First-principles data

At the GGA-PBE level, ordered W₀.₅Mo₁.₅N (#44) (-0.8% (100) biaxial strain) shows a d_max from N to its first coordination shell of 2.134 Å and a strain component in the direction normal to (100) of 0.432 %.

At the GGA-PBEsol level, VSnS₄ (#74) shows an E_form of -0.75 eV/atom.

At the GGA-PBE level, CaPbTi2O5S (Amm2) (at 5 GPa) shows a lattice parameter a of 3.601 Å, a lattice constant b of 8.519 Å, a unit cell dimension c of 9.346 Å, a density of 5.271 g cm⁻³, a nearest-neighbor distance averaged over all atoms of 2.013 Å and a minimum distance from Ti to its nearest neighbors of 1.744 Å.

At the vdW-DF-cx level, LiPbTiH₆ (#129) (remark: doubtful: it includes the strain energy of another functional's geometry) shows an energy difference ΔE with respect to the F-43m ordered configuration of 29.41 meV/atom.